According to transition-state theory on optB88-vdW//r²SCAN+rVV10, tricarbonyl(trimethylenemethane)ruthenium adsorbed on a full inhibitor layer of butyltrihydroxysilane (bound by Si(nBu)(OH)3 → SiC4H11O3* + ½ H2; 5.4 per nm²) on clean Cu(111) surface (A = 1.48 nm², P = 10 Pa) (remark: not checked against measurements; the reference layer relaxed to a lower form; with estimated vibrations) has a lg θeq for molecular adsorption at 250 °C, with no reactions considered of -10.4.
According to transition-state theory on r²SCAN+rVV10, trimethylgallium adsorbed on a full inhibitor layer of (dimethylamino)trimethylsilane (bound by SiMe3(NMe2) + H* → SiC3H9* + C2H7N; 2.5 per nm²), less one molecule per cell, on amorphous HfO2 surface with an OH density of 6.7 nm⁻² (A = 1.19 nm², P = 10 Pa) (remark: not checked against measurements; one patch of a glass that a learned potential made; with estimated vibrations) has a lg θeq for molecular adsorption at 250 °C, with no reactions considered of -4.9.